First-principles data

When an O vacancy near the SiO2/polar-Al0.25Ga0.75N interfaces (5.9 Å into the amorphous SiO2 from interface 1, the metal face, (0001), of Al0.25Ga0.75N against SiO2, total charge 0, reaction: among the atoms of Si-Si + H2, a step that breaks H-H and forms Si-H and Si-H) is calculated with RPBE (remark: one path at one site in one model; may include a change elsewhere in the stack; the reactants have a lower arrangement; not checked against measurements), the energy of reaction (final minus initial state) is -2.74 eV.

We ran RPBE on Ge DB with Ge_2O backbonding near the HfO2/Ge(001) interface (0.4 Å into the Ge from interface 2, the lower (001) face of Ge against HfO2, total charge 0, reaction: Ge• + H2O → Ge-OH + H) (remark: one path at one site in one model; the start was held apart, and is no minimum; the released atom ends up bonded, not free; may include a change elsewhere in the stack; the path dips below its start; not checked against measurements) and found that its energy of reaction (final minus initial state) is 0.54 eV.

When a regular C-O bond near the interface of SiO2 on 4H-SiC(1-100) (0.4 Å into the amorphous SiO2 from interface 1, total charge 0, reaction: C-O + H2O → C-OH + H-O) is calculated with r2SCAN+rVV10 (remark: one path at one site in one model; may include a change elsewhere in the stack; the reactants have a lower arrangement; the products have a lower arrangement; not checked against measurements), the energy of reaction (final minus initial state) is 0.52 eV.

We ran RPBE on a regular Hf-O bond near the interface of HfO2 on In-terminated InAs(001) (3.2 Å into the amorphous HfO2 from interface 1, the upper cation-terminated (001) face of InAs against HfO2, total charge 0, reaction: among the atoms of Hf-O + H2, a step that breaks In-O, In-O, O-Hf, O-Hf, Hf-O and H-H and forms In-O, In-H, O-Hf, O-H, O-Hf, Hf-O and Hf-O) (remark: one path at one site in one model; not checked against measurements) and found that its energy of reaction (final minus initial state) is 0.19 eV.

We ran HISS on a regular Hf-O bond near the interface of HfO2 on Si(001) (1.7 Å into the amorphous HfO2 from interface 1, the upper (001) face of Si against HfO2, total charge 0, reaction: among the atoms of Hf-O + HF, a step that breaks Si-O, O-Hf, O-H and Hf-F and forms Si-F, O-H and O-Hf) (remark: one path at one site in one model; not checked against measurements) and found that its energy of reaction (final minus initial state) is 1.53 eV.

When a Si dangling bond (backed by two Si and one O) near the interface of HfSiO4 on Si(001) (0.7 Å into the Si from interface 1, the upper (001) face of Si against HfSiO4, total charge 0, reaction: among the atoms of Si• + HCl, a step that breaks O-Hf and O-H and forms Si-H and Si-Cl) is calculated with hybrid DFT (HSE06) (remark: one path at one site in one model; the start was held apart, and is no minimum; not checked against measurements), the energy of reaction (final minus initial state) is -0.79 eV.

We ran HISS on a Ge dangling bond (backed by two Ge and one O) near the interface of Al2O3 on Ge(001) (0.3 Å into the Ge from interface 2, the lower (001) face of Ge against Al2O3, total charge 0, reaction: Ge-H + H′2 → Ge-H′ + HH′) (remark: one path at one site in one model; not checked against measurements) and found that its energy of reaction (final minus initial state) is 0.00 eV.

When Ge DB with Ge_2O backbonding near the SiO2/Ge(001) interface (0.6 Å into the Ge from interface 1, total charge 0, reaction: Ge• + HCl → Ge-Cl + H) is calculated with r2SCAN+rVV10 (remark: one path at one site in one model; the released atom ends up bonded, not free; an end point may not be fully relaxed; may include a change elsewhere in the stack; the path dips below its start; not checked against measurements), the energy of reaction (final minus initial state) is 0.61 eV.

When a Ge dangling bond backed by two Si and one Ge near the interface of SiO2 on relaxed Si0.25Ge0.75(001) (1.4 Å into the Si0.25Ge0.75 from interface 1, total charge 0, reaction: Ge• + NH3 → Ge-NH2 + H) is calculated with DFT (r2SCAN) (remark: one path at one site in one model; the released atom ends up bonded, not free; an end point may not be fully relaxed; the path dips below its start; the products have a lower arrangement; not checked against measurements), the energy of reaction (final minus initial state) is 0.83 eV.

We ran DFT (r2SCAN) on a regular O atom near the interface of Si4O5N2 on Si(001) (0.2 Å into the Si from interface 1, total charge +1, reaction: H in a bond of the channel → H on the interface's O) (remark: one path at one site in one model; an end point may not be fully relaxed; the reactants have a lower arrangement; not checked against measurements) and found that its energy of reaction (final minus initial state) is -0.16 eV.

We ran hybrid DFT (HSE06) on O vacancy near the amorphous ZrO2/amorphous Al2O3 interface (0.6 Å into the amorphous ZrO2 from interface 1, total charge 0, reaction: the O vacancy + H2 → 2 H on its cations) (remark: one path at one site in one model; the H2 is bound to the site; an end point may not be fully relaxed; the start is hardly a minimum; not checked against measurements) and found that its energy of reaction (final minus initial state) is -1.17 eV.

When a Ga dangling bond (backed by three N) near the interface of Al2O3 on Al0.25Ga0.75N(0001) (0.9 Å into the Al0.25Ga0.75N from interface 1, the Ga face, (0001), of Al0.25Ga0.75N against Al2O3, total charge 0, reaction: among the atoms of Ga-F + H2O, a step that breaks Ga-F, O-Al, Al-F and O-H and forms O-H, Al-O and Al-F) is calculated with RPBE (remark: one path at one site in one model; the reactants have a lower arrangement; not checked against measurements), the energy of reaction (final minus initial state) is -0.14 eV.

We ran HISS on O vacancy near the amorphous La2O3/amorphous SiO2 interface (2.4 Å into the amorphous La2O3 from interface 1, total charge 0, reaction: the O vacancy + H2 → 2 H on its cations) (remark: one path at one site in one model; the start was held apart, and is no minimum; a lower spin state wasn't relaxed; not checked against measurements) and found that its energy of reaction (final minus initial state) is -1.82 eV.

We ran HISS on a dangling bond of N3≡Ga• type near the GaN(0001)/Al2SiO5 interface (0.9 Å into the GaN from interface 1, the Ga face, (0001), of GaN against Al2SiO5, total charge 0, reaction: among the atoms of Ga• + H2, a step that breaks H-H and forms Ga-H) (remark: one path at one site in one model; the end was held apart, and is no minimum; not checked against measurements) and found that its energy of reaction (final minus initial state) is 0.45 eV.

We ran r2SCAN+rVV10 on a Ga dangling bond (backed by three N) near the interface of SiO2 on the polar faces of GaN (0.7 Å into the GaN from interface 1, the Ga face, (0001), of GaN against SiO2, total charge 0, reaction: among the atoms of Ga-F + H2O, a step that breaks Ga-F, Ga-O and Ga-O and forms Ga-O, Ga-O and Ga-F) (remark: one path at one site in one model; not checked against measurements) and found that its energy of reaction (final minus initial state) is -1.45 eV.

When Si dangling bond with mixed Ge/O/Si backbonding near the interface of a HfO2/SiO2 stack on Si0.75Ge0.25(001) pseudomorphic to Si (0.6 Å into the Si0.75Ge0.25 from interface 1, the upper (001) face of Si0.75Ge0.25 against SiO2, total charge 0, reaction: Si• + H2O → Si-OH + H) is calculated with r2SCAN+rVV10 (remark: one path at one site in one model; the released atom ends up bonded, not free; an end point may not be fully relaxed; the path dips below its start; the products have a lower arrangement; not checked against measurements), the energy of reaction (final minus initial state) is -0.25 eV.